1. B1 MgO, Na(Mg)–Li(Mg) complex, charge 0, spin 1, about C2v symmetry, nucleus: Mg with 6 O at 2.03 to 2.13 Å, 2.03 Å from the atom with the most spin, mean of 2 alike: r2SCAN on HSE06 geometries (remark: HSE06, which gave the structure, may spread the hole too far; the isotropic part lacks core polarization) isotropic part of the ²⁵Mg hyperfine tensor 1.44 MHz, anisotropic ²⁵Mg hyperfine coupling constant b (A∥ = a + 2b) -0.14 MHz